{"formula": "hydroxylated monoclinic ZrO2(001), with 7.5 bridging OH per nm²", "case": "reaction O-H* + O-Hf(NEtMe)3* → (O)2Hf(NEtMe)2* + HNEtMe (later ligand exchange; following O-H* + Hf(NEtMe)4 → O-Hf(NEtMe)3* + HNEtMe; the grafted Hf is bonded to two O and one OH of the surface), 1.07 nm² cell", "xc": "RPBE//r2SCAN+rVV10", "remark": "not checked against measurements", "energy of reaction to the separated products [eV]": -1.15, "reaction energy to separated products at the most favorable site found [eV]": -1.15, "pre-desorption reaction energy (to adsorbed products) [eV]": -0.93, "desorption energy of the gas-phase product [eV]": -0.22}
{"formula": "AlBr₃(a) → AlBr₂(a) + Br(a) on the W(110) facet", "xc": "harmonic transition-state theory on r2SCAN+rVV10//rev-vdW-DF2", "remark": "the same calculation in rev-vdW-DF2 missed its lab check on barriers", "log10 of the reaction probability per gas-surface collision at 300 °C": 0.0}
{"formula": "gaseous Zr(MeCp)", "case": "name: (methylcyclopentadienyl)zirconium", "xc": "ωB97M-V//ωB97X-D3(BJ)", "remark": "a ground state's spin is unsure", "energy change of the cation on relaxation from the neutral geometry [eV]": -0.02}
{"formula": "intermediate in the aqueous cleavage of the Si-N bond of Si(NH2)3-N(SiH3)2 (a cluster model of silicon nitride) by F⁻", "case": "3 further explicit waters, etchant at 1 mol/L, associative path; at this point: adduct", "xc": "ωB97M-V/SMD//B3LYP-D4", "Wiberg index of the scissile Si–N bond to the leaving group": 0.66, "IAO partial charge of the central Si [e]": 1.74, "leaving-nitrogen IAO charge [e]": -1.32, "WBI of the newly formed Si–F bond": 0.39}
{"formula": "bare Pt(111)", "case": "reaction Mo(NMe2)4 → Mo(NMe2)3* + NMe2* (Mo(NMe2)4 = tetrakis(dimethylamido)molybdenum), 1.07 nm² cell, gas at 10 Pa", "xc": "transition-state theory on r2SCAN+rVV10", "remark": "this method missed its lab check on sticking probabilities; a higher saddle may lie on the way; crowded by its periodic images; its electronic state is in doubt; other bonds change too", "log10(A / s⁻¹) for the reaction from the adsorbed state at 250 °C": 13.0, "decadic logarithm of the rate coefficient in s⁻¹ for reaction out of the adsorbed state at 250 °C": 7.2}
{"formula": "the reaction cyclo[CCCH(O)CCHCH]* → CCHCHCCCHO* on Mo(111)", "xc": "harmonic transition-state theory on RPBE//rev-vdW-DF2", "log10(k_1/s⁻¹), forward step, T = 200 °C": 10.2, "log10(k_1/s⁻¹), forward step, T = 300 °C": 10.7, "log10(k_1/s⁻¹), forward step, T = 400 °C": 11.0, "log10 of the reverse rate constant in s⁻¹ at 300 °C": -0.7}
{"formula": "cubic Si (silicon)", "sg": "Fd3̄m", "case": "cleavage fracture on a (100) plane decorated with P_Si substitutional defects, 1.69 P per nm² or 1 per 4 primitive cells of the plane, neutral cell, cut between atomic planes 1.36 Å apart", "xc": "r2SCAN+rVV10 on r2SCAN geometries", "remark": "not checked against measurements", "change in rigid work of separation per P atom relative to the pure crystal [eV]": -1.76, "maximum traction under rigid separation (estimated at the r2SCAN peak-traction opening) [GPa]": 32.2, "relative change in maximum cleavage stress with respect to the pristine crystal, estimated at the separation where the r²SCAN traction peaks [%]": -5.0}
{"formula": "cubic NiAl (nickel monoaluminide)", "sg": "Pm3̄m", "case": "boron trapped by the aluminum vacancy, B next to 8 Ni and 6 Al", "xc": "r2SCAN meta-GGA", "energy quantum of the softest of the three localised boron vibrations with the host held fixed [meV]": 28, "energy quantum of the second-highest of the three localised boron vibrations with the host held fixed [meV]": 28, "highest vibrational mode energy ħω of B (host atoms fixed) [meV]": 28}
{"formula": "amorphous In-Ga-Zn oxide (In:Ga:Zn = 2:2:1)", "case": "O atom (bonded to 2 In and 1 Ga; 2.60 Å from the defect) at interstitial H (charge -1; as H on metal; nearest metals In at 1.9 Å, In at 2.0 Å, Zn at 2.5 Å, Ga at 2.7 Å and Zn at 3.1 Å)", "xc": "HSE06 on r2SCAN geometries", "remark": "such values missed their lab check; a learned potential made the glass; usually not the lowest form at this charge; includes a lasting rearrangement of the glass", "C_Q (e²qQ/h) of ¹⁷O [MHz]": 5.16}
{"formula": "monoanion [MoO₂F₃(H₂O)]⁻ in water solution", "case": "octahedral, singlet", "xc": "ωB97M-V/SMD//B3LYP-D4 with 12 explicit outer waters", "net intrinsic atomic orbital charge of the outer-sphere water molecules [e]": -0.07}
{"formula": "CF₃COOH on H-terminated Si₀.₅Ge₀.₅(100)-(2×1), with one H per dimer atom", "case": "coverage 0.82 per nm², intact", "xc": "HSE06-D3//r2SCAN+rVV10", "remark": "not checked against measurements; one random arrangement of the alloy; at best metastable, as a reacted form is lower in r2SCAN+rVV10", "adsorption energy, defined as E(adsorbate/surface) − E(surface) − E(free adsorbate) [eV]": -0.36}
{"formula": "a-In–Ga–Zn–O with cation ratio In:Ga:Zn = 3:1:2", "case": "In atom (bonded to 5 O at 2.04 to 2.34 Å), defect-free, quenched sample 7", "xc": "r2SCAN meta-GGA", "remark": "such values missed their lab check, which had only other elements; a learned potential made the glass", "indium-115 quadrupolar coupling C_Q [MHz]": -381, "η (EFG)": 0.57}
{"formula": "the aqueous conversion of [In(C2H7NO)(H2O)4]³⁺ (octahedral, singlet, ligand bound by 1 alcohol OH and 1 amine N, protonated at coordinated alcohol O) to [In(C2H8NO)(OH)(H2O)4]³⁺ (octahedral, singlet, ligand bound by 1 alcohol OH, protonated at amine N and coordinated alcohol O)", "case": "balanced by liquid water; ligand, in any protonation state: ethanolamine", "xc": "ωB97M-V/SMD//B3LYP-D4 with no outer waters", "remark": "not checked against measurements", "standard free energy change ΔG° at 25 °C [kJ mol⁻¹]": 6.8}
{"formula": "amorphous Al2O3 with 7.2 OH per nm²", "case": "reaction C6H13S* + H* → HexSH at a full inhibitor layer of hexanethiol (bound by HexSH + OH* → C6H13S* + H2O; 4.5 per nm²), 1.11 nm² cell", "xc": "optB88-vdW//r2SCAN+rVV10", "remark": "r2SCAN+rVV10 missed its lab check on layers' densities and losses; one patch of a glass that a learned potential made; the slab has a lower form", "activation energy [eV]": 1.11, "reaction energy with products adsorbed [eV]": 0.32, "ΔE_rxn (separated products) [eV]": 2.20, "E_des of the gaseous product [eV]": 1.89}
{"formula": "bare RuAl(110)", "case": "Xe atom (bonded to Ru of the surface) of reacted XeF2 (split into Xe (on Ru), F (on Al) and F (on Al and Ru)), coverage 1.00 per nm²", "xc": "r2SCAN on r2SCAN+rVV10 geometries", "remark": "other products may be lower", "ground-state Bader charge of Xe [e]": 0.07, "Bader charge on core-ionised Xe, counting the hole's positive charge [e]": 0.77, "Bader electrons gained by the adsorbate upon core-hole creation (overestimates the charge transfer)": 0.35}
{"formula": "a-InGaZnO₄ at a low density of 5.24 g/cm³", "case": "Zn atom (neighbours O at 1.91, 1.96, 2.00 and 2.29 Å; nearest metal Zn at 2.97 Å; 1.93 Å from the defect) at an O vacancy (charge +2; the missing O was bonded to 1 Ga and 2 Zn; nearest metals Zn at 1.9 Å, Zn at 2.0 Å, Ga at 2.2 Å, Zn at 3.3 Å and Ga at 3.5 Å)", "xc": "LAK on r2SCAN geometries", "remark": "such values missed their lab check; a learned potential made the glass", "C_Q(⁶⁷Zn) [MHz]": 22.5, "η (EFG)": 0.26}
{"formula": "AuAl", "sg": "P21/m", "case": "r2SCAN structure, axes b < a < c", "xc": "PBEsol + Boltzmann transport with a constant relaxation time", "remark": "the same calculation in r2SCAN missed its lab check on Hall coefficients for a constant mean free path; a component's sign depends on the scattering that is assumed; so anisotropic that a polycrystal's value can lie far from the mean", "directional mean of the ordinary Hall coefficient for ω_cτ ≪ 1 at 295 K (R_H < 0 for electrons) [×10⁻¹⁰ m³/C]": 0.112}
{"formula": "rock-salt MgO with 2 Be for Mg in 16 formula units", "case": "one quasi-random cell, (001) film clamped to the lattice of VN, space group P1, pseudocubic axes a ≤ b", "xc": "DFT-LDA", "remark": "the same calculation in PBEsol on the r2SCAN+rVV10 structure missed its lab check", "optical dielectric constant ε_opt (E ∥ a)": 3.10, "ε^∞_bb": 3.13, "optical permittivity ε_∞ along c": 3.16}
{"formula": "reaction TiCl4(g) + 14/3 Al(CH3)2Cl(g) + 7/2 H2(g) → TiAl(s) + 7/3 Al(CH3)Cl2(g) + 4/3 AlCl3(g) + 7 CH4(g)", "xc": "ωB97M(2) with measured sublimation enthalpies and rev-vdW-DF2's formation energy of the solid", "remark": "the same calculation in ωB97M-V missed its lab check", "enthalpy change of the reaction at 298 K [eV]": -4.48}
{"formula": "bare Rh(111)", "case": "C atom (bonded to H and 2 C, and to Rh of the surface; one of 2 alike) of intact adsorbed thiophene, coverage 1.01 per nm²", "xc": "PBEsol ΔSCF on r2SCAN+rVV10 geometries", "remark": "its lab check passed, but had no case like this; at best metastable, as a reacted form is lower", "binding energy E_b of the carbon 1s level with respect to the Fermi energy after calibration to one experimental line [eV]": 284.59}
{"formula": "interstitial N in a stack of monoclinic ZrO2(010) between TiN(001) electrodes", "case": "2.0 Å from the electrode's outer plane at interface 1, 9.2×10¹³ per cm²", "xc": "r2SCAN meta-GGA", "remark": "one site in one model; the defect moves or rebonds away from this site", "defect-induced gain in Bader electrons of the electrode": -1.11, "distance from the N atom to its nearest bonded neighbour, Ti [Å]": 2, "Q_Bader(N) [e]": -1.65}
{"formula": "cubic TaC (tantalum carbide)", "sg": "Fm3̄m", "case": "in tension along [100], other stresses relaxed", "xc": "r2SCAN meta-GGA", "remark": "past the first instability in r2SCAN", "volume change at 7.5% tensile strain [%]": 5.4, "volume change at 10% tensile strain [%]": 7.1, "volume change at 12.5% tensile strain [%]": 8.9, "volume change at 15% tensile strain [%]": 10.6, "volume change at 17.5% tensile strain [%]": 12.4, "volume change at 20% tensile strain [%]": 14.2}
{"formula": "polar Pca2₁ ZrO₂ with cation-site fractions of 12.5% Lu and 12.5% Nb", "case": "stress-free, one quasi-random Zr24Lu4Nb4O64 cell, single domain, axis 1 the long one and 3 along the polarization as counted from fluorite", "xc": "r2SCAN meta-GGA", "remark": "not checked against measurements", "piezoelectric tensor element e33 [C/m2]": -1.71, "piezoelectric tensor element e31 [C/m2]": -2.65, "piezoelectric tensor element e32 [C/m2]": -2.16, "piezoelectric tensor element e15 [C/m2]": -0.41, "piezoelectric tensor element e24 [C/m2]": 0.80}
{"formula": "O vacancy with added N near the amorphous Al₂O₃/amorphous SiO₂ interface", "case": "0.6 Å into the amorphous Al2O3 from interface 1", "xc": "TASK", "remark": "one site in one model; the glass itself may hold the carrier; an unsure charge correction; the same calculation in HSE06 missed its lab check", "thermodynamic charge-state transition energy (+2/+1) measured from the valence band top of amorphous Al₂O₃ [eV]": 0.55, "thermodynamic charge-state transition energy (+1/0) measured from the valence band top of amorphous Al₂O₃ [eV]": 0.39}